Computed values

| Formula | Space group | Case | Functional | Remark | Si-29 contact hyperfine constant [MHz] | Anisotropic HF interaction constant b for ²⁹Si (defined by A∥ = a + 2b) [MHz] |
|---|---|---|---|---|---|---|
| 4H-SiC | P63mc | Mg on Si's site next to interstitial F, 4H polytype, charge 0, spin 1/2, on the quasi-cubic site of Si, about Cs symmetry, nucleus: Si with 4 C at 1.85 to 1.90 Å, 1.85 Å from the atom with the most spin, mean of 2 alike | DD-PBE0 on HSE06 geometries | the isotropic part lacks core polarization | 25.0 | -0.38 |